Computed values

r²SCAN gives CaCuIn2 [Cmcm] a ħω_p of 4.5 eV, an rms electron speed at E_F of 0.78 ×10⁶ m/s, a total DOS at the Fermi level (both spins) of 0.29 per eV per atom, an EPC constant λ of 0.26, a transport e-ph coupling strength (λ_tr) of 0.26 and a phonon energy at which the cumulative transport electron-phonon coupling reaches half its total of 11 meV.
r²SCAN gives gamma-Ni2Zn11 a ħω_p of 4.6 eV, an rms electron speed at E_F of 1.07 ×10⁶ m/s, a total DOS at the Fermi level (both spins) of 0.09 per eV per atom, an EPC constant λ of 0.14, a transport e-ph coupling strength (λ_tr) of 0.16 and a phonon energy at which the cumulative transport electron-phonon coupling reaches half its total of 13 meV.
r²SCAN predicts that YNi2Al3 [P6/mmm] has a ħω_p of 4.0 eV, an rms electron speed at E_F of 0.50 ×10⁶ m/s, an Allen–Dynes logarithmically averaged phonon energy of 22 meV, a ħω̄_2 of 26 meV, a product λ⟨ω²⟩ of electron-phonon coupling strength and mean-square phonon energy of 160 meV² and an energy below which phonons contribute 50% of the EPC constant λ of 21 meV.
r²SCAN gives Y2Ir2Cu [Immm] a ħω_p of 4.0 eV, an rms electron speed at E_F of 0.45 ×10⁶ m/s, a total DOS at the Fermi level (both spins) of 0.57 per eV per atom, an EPC constant λ of 0.47, a transport e-ph coupling strength (λ_tr) of 0.49 and a phonon energy at which the cumulative transport electron-phonon coupling reaches half its total of 10 meV.
PBEsol + SOC predicts that SrIr2Ge2 [I4/mmm] has a plasma frequency along the a axis of 3.3 eV and an ω_p (E ∥ c) of 4.6 eV.
r²SCAN gives HfRh3Zn2 [P-3m1] a ħω_p of 4.1 eV, an rms electron speed at E_F of 0.55 ×10⁶ m/s, a total DOS at the Fermi level (both spins) of 0.30 per eV per atom, an EPC constant λ of 0.14, a transport e-ph coupling strength (λ_tr) of 0.16 and a phonon energy at which the cumulative transport electron-phonon coupling reaches half its total of 16 meV.
r²SCAN gives LaNiC2 [Amm2] a plasma frequency along the a axis of 3.8 eV, a plasma frequency along the b axis of 3.0 eV and an ω_p (E ∥ c) of 2.6 eV.
r²SCAN gives SrLaRu2Ge2 [P4mm] a plasma frequency along the a axis of 2.5 eV and an ω_p (E ∥ c) of 2.7 eV.